Computed values

1. VSiP (P4/nmm), keeping the TaSiP lattice: DFT-PBEsol single-crystal elastic constant C33 234.7 GPa, single-crystal elastic constant C44 62.09 GPa, Poisson's ratio (Voigt–Reuss–Hill average) 0.148, polycrystalline longitudinal sound velocity 7.165 km s⁻¹, S-wave velocity of the polycrystalline material 4.607 km s⁻¹, Debye temperature from elastic constants 613.0 K
2. yttrium zirconium oxide Y2ZrO2 (I4/mmm): DFT-r2SCAN formation energy from the elements -2.15 eV per atom